| Crystal | Symmetry | System | Theory | Remark | Result |
|---|---|---|---|---|---|
| gas-phase protolysis Rh(CH2CHCH2)3 + HN(CH3)2 → Rh(CH2CHCH2)2(N(CH3)2) + CH3CHCH2 | - | - | r2SCAN-D4//ωB97X-D3(BJ) | the same calculation in ωB97M-V missed its lab check on transition metals' reaction enthalpies | enthalpy change from reactants to products at 298 K 63.7 kJ mol⁻¹ |
| one H2O molecule on free-standing graphene with a six-atom hole (one ring) whose 6 rim atoms are replaced by N | - | dissociated and chemisorbed | r2SCAN+rVV10 | one such state, which may not be the lowest; the spin state depends on the k-mesh | total magnetization 0.00 μ_B |
| TiSi2 | Cmcm | jump of one host Si atom into a neighboring Si vacancy, 3.15 Å jump with fractional vector 0, -0.19, 0.5, from the 4c Si site whose nearest neighbor is Si at 2.38 Å to the 4c Si site whose nearest neighbor is Si at 2.51 Å | PBEsol + a wind-force scattering model | the same calculation in r2SCAN missed its lab check; the scattering model may not suit this case; the calculated sign isn't robust; its sign is often wrong in transition metals | electromigration wind-force coefficient K, Z*_wind × ρ, with j parallel to the jump vector (negative = force in the direction of electron flow) -12 micro-ohm cm |
| the aqueous cleavage of the Si-O bond of SiF3-OSiH3 (a cluster model of SiO2) by water (helped by H2SO4) | - | 3 further explicit waters, etchant at 1 mol/L, its parts already together, associative path | r2SCAN-D4/SMD//B3LYP-D4 | this method missed its lab check | Gibbs free energy barrier at 25 °C (largest rise from the reactants or any preceding minimum) 46.5 kJ mol⁻¹; common logarithm of the transition-state theory (TST) rate per bond per second with 1 molar pre-associated etchant at 25 °C 4.6 |
| lanthanum-doped wurtzite Al0.75Sc0.25N (8.33% of cation sites) | - | zero pressure, one Al32Sc12La4N48 SQS | r2SCAN+rVV10 | - | density (ρ) 3.809 g cm⁻³; ω_eff,⊥ of the polar phonons (⊥ c) 551 cm^-1; effective polar phonon frequency parallel to c 446 cm^-1 |
| heavily tin-doped β-Ga2O3 (C2/m) with dopants occupying 4.17% of the gallium sites (1.6×10²¹ atoms/cm³) | - | periodic array of neutral dopants, site beside 6 O, at the undoped r2SCAN lattice, site symmetry m | r2SCAN | not checked against measurements | ⟨dNN⟩ around Sn 2.064 Å; shortest bond length around Sn 2.021 Å; maximum nearest-neighbour distance of Sn 2.111 Å; displacement of the Sn atom from its ideal lattice site 0.02 Å; mean nearest-neighbour distance at the substitution site in the pristine host 1.998 Å; ⟨Δa/a⟩ expected on full cell relaxation 0.681 % |
| beta-Si3N4 | - | C replacing N (CN), charge +1, on the N site with 3 Si at 1.73 Å, atom: Si with 3 N at 1.72 to 1.73 Å and 1 C at 1.90 Å, 1.9 Å from the defect | HSE06 ΔSCF on r2SCAN geometries | such values missed their lab check; the frozen core may make Si's shifts 10 to 20% too large | Si 2p core-electron binding energy shift (ΔCEBE) relative to the pristine lattice 0.26 eV |
| aqueous wet-etch step in which HF breaks the Si-Br bond of SiH2(SiH3)-Br (a cluster model for silicon previously etched with a halogen) | - | 3 additional explicit water molecules, 1 M etchant, associative mechanism | LC-ωPBE-D3(BJ)/SMD//B3LYP-D4 | this method missed its lab check; no saddle was found, so a constrained structure stands in for it | ΔG of TS2 vs. separated reactants (Si–Br cleavage, 25 °C) 35.6 kJ mol⁻¹ |
| bare monoclinic HfO2(-111) | - | surface Hf atom (bonded to 5 O, and to Cl of the adsorbate; 0.9 Å below the adsorbate-free surface's top heavy atom; one of 2 alike) beside the adsorbed product of the step HfCl3* → HfCl2* + Cl* (earlier: HfCl4 dissociates at its bond to Cl), coverage 0.76 per nm² | r2SCAN ΔSCF on r2SCAN+rVV10 geometries | its lab check passed, but had no case like this; the product may have lower forms; less sure for a transition metal in a compound | Hf 4f7/2 relative binding energy (substrate line set to zero) 0.11 eV; Hf 4f7/2 XPS shift due to initial-state effects, measured from the substrate's own peak 0.03 eV; Hf 4f7/2 XPS shift due to final-state effects, measured from the substrate's own peak 0.08 eV |
| electron-impact fragmentation of Pd(CO)3 gas into the anion Pd(CO)2⁻ and the cation CO⁺ | - | - | r2SCAN-D4//ωB97X-D3(BJ) | not checked against measurements | reaction threshold energy from thermochemistry at 0 K 13.96 eV |
| the gas-phase reaction MgMe2 → MgMe + Me | - | - | a collision-limit estimate on PBE0-D3(BJ) | not checked against measurements | upper limit of log10 k∞ (k∞ in s⁻¹) at 200 °C -10.6; upper limit of log10 k∞ (k∞ in s⁻¹) at 300 °C -5.7; upper limit of log10 k∞ (k∞ in s⁻¹) at 400 °C -2.3 |
| NH3 binding to [Pd(NH3)2(H2O)2]²⁺ in water (giving [Pd(NH3)3(H2O)]²⁺ + H2O) | - | - | ωB97M-V/SMD//B3LYP-D4 with 12 explicit outer waters | this method missed its lab check; the method's mean absolute error on like measurements is 1.8 log units | lg K for complex formation at 25 °C 10.1; standard Gibbs free energy of reaction at 25 °C -57.9 kJ mol⁻¹ |
| tetragonal WSi2 | I4/mmm | F replacing Si (FSi) | r2SCAN | not checked against measurements | E_f − E_f,min for F sites, W-rich limit bounded by zero native defect formation energy 0.00 eV; E_f − E_f,min for F sites, Si-rich limit bounded by zero native defect formation energy 3.38 eV; E_f − E_f,min for F sites at mid-range chemical potentials 0.00 eV |
| W (110), bare | - | reaction Mo(NMe2)4 → Mo(NMe2)3* + NMe2* (Mo(NMe2)4 = tetrakis(dimethylamido)molybdenum) at a full inhibitor layer of acetylacetone (enol) (bound by Hacac → C5H7O2* + ½ H2; 2.7 per nm²), in-plane cell area 1.48 nm², pressure of the gas 10 Pa | transition-state theory on r2SCAN+rVV10 | not checked against measurements; a structure isn't fully relaxed; from a constrained structure, not a true saddle; its electronic state is in doubt; the final products' energy is unknown; the inhibitors move aside, over an unknown barrier; with estimated vibrations | log₁₀ of the net reaction rate per surface site (s⁻¹) at 150 °C, side reactions ignored -67.2; log₁₀ of the net reaction rate per surface site (s⁻¹) at 250 °C, side reactions ignored -55.5; log₁₀ of the net reaction rate per surface site (s⁻¹) at 350 °C, side reactions ignored -47.6 |
| (111) facet of SrF2 | - | ligand transfer F* + Si(CH3)4 → CH3* + SiF(CH3)3, which hands CH3 to a top Sr atom (originally bonded to 7 F), 1.29 nm² supercell | r2SCAN+rVV10 | this method missed its lab check on barriers | forward activation barrier starting from the adsorbed reactant 2.51 eV; ΔETS (relative to the separated reactants) 2.14 eV; reverse activation energy from the adsorbed products 1.18 eV; effective activation energy Ea,eff (largest uphill climb from any state to a later one, desorption included) 2.51 eV |
| gas-phase dissociative ionization e⁻ + InCl3(NHMe2) → InCl3 + HNMe2⁺ + 2 e⁻ | - | - | ωB97M-V//ωB97X-D3(BJ) | not checked against measurements | reaction threshold energy from thermochemistry at 0 K 9.70 eV |